formula & symmetry & case & method & strain energy per atom [meV atom⁻¹] & average in-plane stress (σxx + σyy)/2 (tensile > 0) [GPa] \\
\hline
gallium aluminum phosphide GaAlP2 & R3m, #160 & +2.4% biaxial strain in the (0001) plane & PBE & 13.33 & 4.048 \\